Q: What does DFT (r2SCAN) give for Hf1 Ir2 Si2 W1 [No. 11]?
A: The ρ<sub>calc</sub> is 14.96 g/cm³, the signed distance to the hull of all other phases (positive above) is 20 meV/atom, the E<sub>coh</sub> per atom is 7.12 eV/atom and the N(E<sub>F</sub>) is 0.40 per eV per atom.

Q: What does DFT (r2SCAN) give for Ca1 Cu1 Mg1 [No. 62]?
A: The ρ<sub>calc</sub> is 3.13 g/cm³, the signed distance to the hull of all other phases (positive above) is 17 meV/atom, the E<sub>coh</sub> per atom is 2.67 eV/atom and the N(E<sub>F</sub>) is 0.49 per eV per atom.

Q: What does DFT (r2SCAN) give for trigonal rubidium hexafluorogermanate?
A: The ρ<sub>calc</sub> is 4.21 g/cm³, the signed distance to the hull of all other phases (positive above) is -64 meV/atom and the E<sub>coh</sub> per atom is 4.16 eV/atom.

Q: What does DFT (r2SCAN) give for B2 Eu3 Ni13 [No. 191]?
A: The ρ<sub>calc</sub> is 8.86 g/cm³, the signed distance to the hull of all other phases (positive above) is 3 meV/atom, the E<sub>coh</sub> per atom is 4.65 eV/atom and the N(E<sub>F</sub>) is 1.09 per eV per atom.